First-principles data

1. Co(C2H4)Cl adsorbed on the Al/Co-terminated CoAl(110) surface: rev-vdW-DF2 shortest bond from adsorbate Co to surface Al 2.27 Å, shortest bond from adsorbate Co to surface Co 2.51 Å, shortest bond from adsorbate C to surface Co 2.05 Å, shortest bond from adsorbate C to surface Al 2.24 Å, shortest bond from adsorbate H to surface Co 1.81 Å, shortest bond from adsorbate Cl to surface Co 2.29 Å